DFT (PBEsol) run on α-cristobalite SiO2(101) with 4.9 single silanols per nm², band of the antisymmetric Hf-Cl stretch of Cl bonded to Hf (one mode per cell) at the reacting site before the step O-HfCl3* + tBuOH → O-HfCl2(OtBu)* + HCl (earlier: HfCl4 binds at O-H and loses Cl as HCl), 1.6 nm² cell (remark: such values missed their lab check in r2SCAN+rVV10; less sure, as it couples to atoms that were held) finished: harmonic normal-mode frequency = 348 1/cm